DFT results

amorphous InGaZnO4, 24 Ga atoms, pristine, quenched model 6 | LAK on r²SCAN geometries (remark: such values missed their lab check; a learned potential made the glass) | avg. ⁷¹Ga QCC magnitude (C_Q, all sites) 15.0 MHz | average absolute nuclear quadrupole coupling constant (C_Q) of ⁷¹Ga for the 10 sites with 4-fold oxygen coordination 14.0 MHz | average absolute nuclear quadrupole coupling constant (C_Q) of ⁷¹Ga for the 12 sites with 5-fold oxygen coordination 16.4 MHz
amorphous Ga2O3, pristine | r2SCAN meta-GGA (remark: such values missed their lab check; a learned potential made the glass) | mean size of the quadrupole coupling C_Q of ⁷¹Ga (highest of 4 quenched samples) 17.3 MHz | scatter (1σ) of the mean size of the quadrupole coupling C_Q of ⁷¹Ga (over 4 quenched samples) 0.6 MHz